Calculations on Ca2In3As3 (P4mm) with PBEsol yield a unit cell dimension a of 4.425 Å, a length of lattice vector c of 9.427 Å, a density of 5.841 g/cm³ and an avg. NN distance r_NN of 2.968 Å.
Calculations on NiCrAlO4 (Imma) with PBE+U yield a unit cell dimension a of 5.797 Å, a lattice constant b of 6.029 Å and a length of lattice vector c of 8.214 Å.